First-principles data

HSE06 run on As1 Ga1 S1 Zn1 (R3m) finished: theoretical direct band gap = 1.84 eV, theoretical band gap including spin-orbit coupling = 1.73 eV